Computed values

* gaseous AlF(NH2)2, name: diamidofluoroaluminium: binary-encounter-Bethe (BEB) theory on Hartree-Fock orbitals with an ωB97M-V threshold (remark: not checked against measurements) maximum total ionisation cross section by electron impact 8.32 Å², electron impact energy at maximum σ_ion 84 eV
* gaseous La(CF3)2, name: bis(trifluoromethyl)lanthanum: binary-encounter-Bethe (BEB) theory on Hartree-Fock orbitals with an ωB97M-V threshold (remark: not checked against measurements; Hartree-Fock's electronic state may differ from DFT's) maximum total ionisation cross section by electron impact 13.6 Å², electron impact energy at maximum σ_ion 102 eV
* gaseous Mo(CO)5(N2), name: pentacarbonyl(dinitrogen)molybdenum: binary-encounter-Bethe (BEB) theory on Hartree-Fock orbitals with an ωB97M-V threshold (remark: not checked against measurements; its ionization threshold is unsure; Hartree-Fock's electronic state may differ from DFT's) maximum total ionisation cross section by electron impact 20.4 Å², electron impact energy at maximum σ_ion 91 eV
* gaseous GaOI, name: iodooxogallium: binary-encounter-Bethe (BEB) theory on Hartree-Fock orbitals with an ωB97M-V threshold (remark: not checked against measurements) maximum total ionisation cross section by electron impact 9.14 Å², electron impact energy at maximum σ_ion 71 eV
* gaseous SnMe3(GeH3), name: (germyl)trimethyltin: binary-encounter-Bethe (BEB) theory on Hartree-Fock orbitals with an ωB97M-V threshold (remark: not checked against measurements) maximum total ionisation cross section by electron impact 17.6 Å², electron impact energy at maximum σ_ion 64 eV
* gaseous NbMe5, name: pentamethylniobium: binary-encounter-Bethe (BEB) theory on Hartree-Fock orbitals with an ωB97M-V threshold (remark: not checked against measurements; Hartree-Fock's electronic state may differ from DFT's) maximum total ionisation cross section by electron impact 20.6 Å², electron impact energy at maximum σ_ion 71 eV
* gaseous GeCl2(NH3), name: amminedichlorogermanium: binary-encounter-Bethe (BEB) theory on Hartree-Fock orbitals with an ωB97M-V threshold (remark: not checked against measurements) maximum total ionisation cross section by electron impact 13.0 Å², electron impact energy at maximum σ_ion 66 eV
* gaseous ZrCpBr2, name: dibromo(cyclopentadienyl)zirconium: binary-encounter-Bethe (BEB) theory on Hartree-Fock orbitals with an ωB97M-V threshold (remark: not checked against measurements; Hartree-Fock's electronic state may differ from DFT's) maximum total ionisation cross section by electron impact 22.5 Å², electron impact energy at maximum σ_ion 68 eV
* gaseous MoCl4(NCMe)2, name: bis(acetonitrile)tetrachloromolybdenum: binary-encounter-Bethe (BEB) theory on Hartree-Fock orbitals with an ωB97M-V threshold (remark: not checked against measurements; its ionization threshold is unsure; Hartree-Fock's electronic state may differ from DFT's) maximum total ionisation cross section by electron impact 29.8 Å², electron impact energy at maximum σ_ion 72 eV
* gaseous SiH2I2, name: diiodosilane: binary-encounter-Bethe (BEB) theory on Hartree-Fock orbitals with an ωB97M-V threshold (remark: not checked against measurements) maximum total ionisation cross section by electron impact 14.1 Å², electron impact energy at maximum σ_ion 56 eV
* gaseous InMe(AsH3), name: (arsine)(methyl)indium: binary-encounter-Bethe (BEB) theory on Hartree-Fock orbitals with an ωB97M-V threshold (remark: not checked against measurements) maximum total ionisation cross section by electron impact 13.1 Å², electron impact energy at maximum σ_ion 62 eV
* gaseous Hdmpd, name: 2,4-dimethyl-1,3-pentadiene: binary-encounter-Bethe (BEB) theory on Hartree-Fock orbitals with an ωB97M-V threshold maximum total ionisation cross section by electron impact 17.3 Å²
* gaseous W(OMe)2, name: dimethoxotungsten: binary-encounter-Bethe (BEB) theory on Hartree-Fock orbitals with an ωB97M-V threshold (remark: not checked against measurements; Hartree-Fock's electronic state may differ from DFT's; a ground state's spin is unsure) maximum total ionisation cross section by electron impact 13.8 Å², electron impact energy at maximum σ_ion 76 eV
* gaseous AlMe(nPr), name: methyl(propyl)aluminium: binary-encounter-Bethe (BEB) theory on Hartree-Fock orbitals with an ωB97M-V threshold (remark: not checked against measurements) maximum total ionisation cross section by electron impact 14.9 Å², electron impact energy at maximum σ_ion 66 eV
* gaseous GeF3Cl, name: chlorotrifluorogermane: binary-encounter-Bethe (BEB) theory on Hartree-Fock orbitals with an ωB97M-V threshold maximum total ionisation cross section by electron impact 7.67 Å²
* gaseous SnH2, name: tin dihydride: binary-encounter-Bethe (BEB) theory on Hartree-Fock orbitals with an ωB97M-V threshold maximum total ionisation cross section by electron impact 5.79 Å²
* gaseous SiCl2(NMe2)2, name: dichlorobis(dimethylamino)silane: binary-encounter-Bethe (BEB) theory on Hartree-Fock orbitals with an ωB97M-V threshold (remark: not checked against measurements) maximum total ionisation cross section by electron impact 23.9 Å², electron impact energy at maximum σ_ion 74 eV
* gaseous Cd(OH), name: hydroxocadmium: binary-encounter-Bethe (BEB) theory on Hartree-Fock orbitals with an ωB97M-V threshold (remark: not checked against measurements) maximum total ionisation cross section by electron impact 6.23 Å², electron impact energy at maximum σ_ion 87 eV
* gaseous Ni(O)H, name: hydridooxonickel: binary-encounter-Bethe (BEB) theory on Hartree-Fock orbitals with an ωB97M-V threshold (remark: not checked against measurements; Hartree-Fock's electronic state may differ from DFT's; a ground state's spin is unsure) maximum total ionisation cross section by electron impact 4.61 Å², electron impact energy at maximum σ_ion 96 eV
* gaseous GeF3(NH2), name: aminotrifluorogermane: binary-encounter-Bethe (BEB) theory on Hartree-Fock orbitals with an ωB97M-V threshold (remark: not checked against measurements) maximum total ionisation cross section by electron impact 7.29 Å², electron impact energy at maximum σ_ion 107 eV
* gaseous OsF6, name: osmium hexafluoride: binary-encounter-Bethe (BEB) theory on Hartree-Fock orbitals with an ωB97M-V threshold (remark: not checked against measurements; its ionization threshold is unsure; Hartree-Fock's electronic state may differ from DFT's) maximum total ionisation cross section by electron impact 8.88 Å², electron impact energy at maximum σ_ion 130 eV
* gaseous MnO(OH)2, name: dihydroxooxomanganese: binary-encounter-Bethe (BEB) theory on Hartree-Fock orbitals with an ωB97M-V threshold (remark: not checked against measurements; its ionization threshold is unsure; Hartree-Fock's electronic state may differ from DFT's) maximum total ionisation cross section by electron impact 7.40 Å², electron impact energy at maximum σ_ion 105 eV
* gaseous Cu(vtms), name: (vinyltrimethylsilane)copper: binary-encounter-Bethe (BEB) theory on Hartree-Fock orbitals with an ωB97M-V threshold (remark: not checked against measurements; Hartree-Fock's electronic state may differ from DFT's) maximum total ionisation cross section by electron impact 18.8 Å², electron impact energy at maximum σ_ion 78 eV
* gaseous NbS2, name: niobium disulfide: binary-encounter-Bethe (BEB) theory on Hartree-Fock orbitals with an ωB97M-V threshold (remark: not checked against measurements; Hartree-Fock's electronic state may differ from DFT's) maximum total ionisation cross section by electron impact 13.3 Å², electron impact energy at maximum σ_ion 58 eV
* gaseous As(OEt)3, name: triethoxyarsine: binary-encounter-Bethe (BEB) theory on Hartree-Fock orbitals with an ωB97M-V threshold (remark: not checked against measurements) maximum total ionisation cross section by electron impact 23.1 Å², electron impact energy at maximum σ_ion 82 eV
* gaseous ReO2(OH), name: hydroxodioxorhenium: binary-encounter-Bethe (BEB) theory on Hartree-Fock orbitals with an ωB97M-V threshold (remark: not checked against measurements; Hartree-Fock's electronic state may differ from DFT's) maximum total ionisation cross section by electron impact 8.34 Å², electron impact energy at maximum σ_ion 94 eV
* gaseous As(OMe)2, name: dimethoxoarsenic: binary-encounter-Bethe (BEB) theory on Hartree-Fock orbitals with an ωB97M-V threshold (remark: not checked against measurements) maximum total ionisation cross section by electron impact 11.8 Å², electron impact energy at maximum σ_ion 80 eV
* gaseous WCp, name: (cyclopentadienyl)tungsten: binary-encounter-Bethe (BEB) theory on Hartree-Fock orbitals with an ωB97M-V threshold (remark: not checked against measurements; Hartree-Fock's electronic state may differ from DFT's; a ground state's spin is unsure; a structure keeps a stray imaginary mode) maximum total ionisation cross section by electron impact 17.7 Å², electron impact energy at maximum σ_ion 64 eV
* gaseous RuMeF3, name: trifluoro(methyl)ruthenium: binary-encounter-Bethe (BEB) theory on Hartree-Fock orbitals with an ωB97M-V threshold (remark: not checked against measurements; Hartree-Fock's electronic state may differ from DFT's; a ground state's spin is unsure) maximum total ionisation cross section by electron impact 9.37 Å², electron impact energy at maximum σ_ion 108 eV
* gaseous SiF(NH2), name: amidofluorosilicon: binary-encounter-Bethe (BEB) theory on Hartree-Fock orbitals with an ωB97M-V threshold (remark: not checked against measurements) maximum total ionisation cross section by electron impact 6.28 Å², electron impact energy at maximum σ_ion 80 eV
* gaseous GeCl3(OtBu), name: (tert-butoxy)trichlorogermane: binary-encounter-Bethe (BEB) theory on Hartree-Fock orbitals with an ωB97M-V threshold (remark: not checked against measurements) maximum total ionisation cross section by electron impact 22.6 Å², electron impact energy at maximum σ_ion 76 eV
* gaseous SnCl2(SMe2), name: dichloro(dimethyl sulfide)tin: binary-encounter-Bethe (BEB) theory on Hartree-Fock orbitals with an ωB97M-V threshold (remark: not checked against measurements) maximum total ionisation cross section by electron impact 19.4 Å², electron impact energy at maximum σ_ion 66 eV